- O dangling bond (backed by one Si) near the interface of SiO2 on the polar faces of 4H-SiC, 3.3 Å from interface 1 on the amorphous SiO2 side, Si-face (0001) 4H-SiC/SiO2 interface: HSE06 (remark: one site in one model; this method missed its lab check) vertical level above valence band of 4H-SiC (charge 0 to -1) 2.31 eV, relaxation energy after the vertical transition (charge 0 to -1) 1.22 eV, vertical level above valence band of 4H-SiC (charge -1 to 0) 0.14 eV, relaxation energy after the vertical transition (charge -1 to 0) 0.95 eV, mass-weighted displacement ΔQ between the charge states (0/-1) 2.2 amu^½ Å